Formula, Space group, System, experiment, Method, Remark, Result
BaAuSF, "Cmme, orthorhombic", -, -, r2SCAN+rVV10, -, V/N 21.8 A^3/atom
KPN2, "I-42d, tetragonal", -, -, "the Bethe-Salpeter equation (on r2SCAN's bands, from G0W0's gap)", -, calculated excitation energy of the lowest bright exciton (using the G0W0 quasiparticle gap) 5.65 eV
Ti2CH, "P3m1, trigonal", -, -, r²SCAN, "metallic, and in good metals electrons carry most of the heat", Debye sound velocity 5.43 km/s; fastest elastic wave speed in any crystal direction 9.39 km/s; slowest speed of sound in any crystal direction 3.89 km/s; characteristic acoustic impedance of the polycrystalline material 37.5 MRayl; Cahill minimum thermal conductivity κ_min at 300 K 1.55 W/(m·K)
Zr5Pb3N, "P63/mcm, hexagonal", -, -, r²SCAN, -, density 9.76 g/cm³; energy of cohesion 5.36 eV per atom; density of states at the Fermi level 0.562 per eV per atom
TlGeBr3, R-3, -, -, r²SCAN, -, magnetization M 0.00 μ_B/atom
LiHCl2, "R-3m, rhombohedral", -, -, HSE, -, calculated energy gap 7.38 eV
InTe, "C2/m, monoclinic", -, "InTe (tetragonal, I4/mcm): electron mass = 0.09 m_e, hole mass = 0.26 m_e", r2SCAN+rVV10, -, "electron density-of-states effective mass 0.17 mₑ; electron effective mass in the lightest direction 0.15 mₑ; maximum directional electron effective mass 0.27 mₑ; energy of the next band above the CBM at the same k-point, relative to the CBM 0.31 eV; hole density-of-states effective mass 1.05 mₑ; mh* along the lightest direction 0.23 mₑ"
Hf2Re3N2, "I4/mmm, tetragonal", -, -, r²SCAN, -, density 17.21 g/cm³; energy of cohesion 7.47 eV per atom; density of states at the Fermi level 0.262 per eV per atom
NaCaScF6, "P312, trigonal", -, -, r²SCAN, -, ΔHf -3.96 eV per atom
KLaTe2, "R-3m, rhombohedral", start: r²SCAN, -, G0W0 from r2SCAN, -, "minimum direct G0W0 band gap (r2SCAN starting point) 3.41 eV; energy difference between the lowest direct and fundamental quasiparticle gaps (G₀W₀, r²SCAN starting point) 0.66 eV"
Rb3Pd2CuTe2, "C2/m, monoclinic", -, -, r²SCAN, -, ΔHf -0.64 eV per atom
ZrP2O6, "R-3, rhombohedral", -, -, vdW-DF3-opt2, -, maximum zone-center phonon frequency without the nonanalytic correction 1098 cm⁻¹; dominant Raman peak position (700–1400 cm⁻¹ window) 1019 cm⁻¹